compound; system; functional; result
the gas-phase reaction Si(CH3)3(N(CH3)2) + cyclo[OSiH2OSiH2OSiH2] → Si(CH3)3(OSiH2OSiH2OSiH2N(CH3)2); "second reactant: a molecular model of a siloxane ring of three Si; surface modeled: silica"; ωB97X-D3(BJ); "internuclear separation of the reacting Si–N bond in the first reactant 1.74 Å; MBO(Si–N) for the reacting bond in the first reactant 1.07; Hirshfeld charge q_Si in reactant 1 0.41 e; reacting Si-O bond distance in reactant 2 1.64 Å; Mayer bond order (MBO) of the reactive Si–O bond in the second reactant 1.11; Si Hirshfeld charge (reaction site, second reactant) 0.51 e"
gaseous Si(NMe2)3⁺; singlet, cation of: tris(dimethylamido)silicon; ωB97X-D3(BJ); "Si–N interatomic distance (central atom to ligand) 1.653 Å; N–Si–N interatomic angle 120 degrees"
seventh intermediate in the aqueous cleavage of the Si-N bond of Si(NH2)3-N(CH3)SiH3 (a cluster model of SiCN) by water (helped by H3PO4); "3 further explicit waters, etchant at 1 mol/L, associative path; at this point: adduct"; B3LYP-D4/C-PCM; "interatomic distance r(Si-N) for the bond to the departing group 1.735 Å; Si–O bond distance (new bond) 1.664 Å; entering group–reaction centre–leaving group bond angle 117 degrees"
second intermediate in the aqueous cleavage of the Si-N bond of Si(NHSiH3)3-NH2 (a cluster model of silicon nitride) by F⁻; "3 further explicit waters, etchant at 1 mol/L, associative path; at this point: adduct"; B3LYP-D4/C-PCM; "interatomic distance r(Si-N) for the bond to the departing group 1.966 Å; Si–F bond distance (new bond) 1.761 Å; entering group–reaction centre–leaving group bond angle 179 degrees"
second reaction intermediate for cleavage of the Si–N bond in Si(NH2)(OH)2-NH2 (silicon nitride cluster model) by HF2⁻ in aqueous solution; "3 further explicit waters, etchant at 1 mol/L, associative path; at this point: adduct"; B3LYP-D4/C-PCM; "interatomic distance r(Si-N) for the bond to the departing group 1.989 Å; Si–F bond distance (new bond) 1.731 Å; entering group–reaction centre–leaving group bond angle 177 degrees"
first TS of the aqueous Si(CH3)(OH)2-NHSiH3 + HF reaction (Si-N bond breaking, cluster model of SiCN); "3 further explicit waters, etchant at 1 mol/L, associative path; at this point: Si-F forms"; B3LYP-D4/C-PCM; "interatomic distance r(Si-N) for the bond to the departing group 1.891 Å; imaginary-mode frequency ν_i (magnitude) 79 cm-1; Si···F distance for the bond being formed 2.551 Å; entering group–reaction centre–leaving group angle 175 degrees"
fourth transition state in the aqueous cleavage of the Si-N bond of Si(NH2)(OH)2-NH2 (a cluster model of silicon nitride) by HF with H3O⁺; "3 further explicit waters, etchant at 1 mol/L, its parts already together, associative path; at this point: Si-O breaks"; B3LYP-D4/C-PCM; "interatomic distance r(Si-N) for the bond to the departing group 1.927 Å; imaginary-mode frequency ν_i (magnitude) 79 cm-1"
first intermediate of Si-N bond cleavage by HF in the silicon nitride cluster model Si(NH2)F2-NHSiH3 in water; "3 further explicit waters, etchant at 1 mol/L, associative path; at this point: adduct"; B3LYP-D4/C-PCM; interatomic distance r(Si-N) for the bond to the departing group 1.708 Å
first intermediate in the aqueous cleavage of the Si-N bond of Si(OH)3-N(SiH3)2 (a cluster model of silicon nitride) by water; "3 further explicit waters, in pure water, associative path; at this point: adduct"; B3LYP-D4/C-PCM; interatomic distance r(Si-N) for the bond to the departing group 1.764 Å
fourth intermediate in the aqueous cleavage of the Si-N bond of Si(NH2)F2-N(SiH3)2 (a cluster model of silicon nitride) by HF2⁻; "3 further explicit waters, etchant at 1 mol/L, associative path; at this point: adduct"; B3LYP-D4/C-PCM; "interatomic distance r(Si-N) for the bond to the departing group 1.825 Å; Si–O bond distance (new bond) 1.784 Å; entering group–reaction centre–leaving group bond angle 94 degrees"
second transition state for Si-N bond cleavage in the silicon nitride cluster model Si(OH)3-N(SiH3)2 by HF in water; "3 further explicit waters, etchant at 1 mol/L, associative path; at this point: H transfer"; B3LYP-D4/C-PCM; "interatomic distance r(Si-N) for the bond to the departing group 1.838 Å; imaginary-mode frequency ν_i (magnitude) 1053 cm-1"
the second transition state in the aqueous cleavage of the Si-N bond of Si(NHSiH3)2F-NHSiH3 (a cluster model of silicon nitride) by water (helped by H3PO4); "3 further explicit waters, etchant at 1 mol/L, associative path; at this point: 2 H transfers"; B3LYP-D4/C-PCM; "interatomic distance r(Si-N) for the bond to the departing group 1.728 Å; imaginary-mode frequency ν_i (magnitude) 463 cm-1"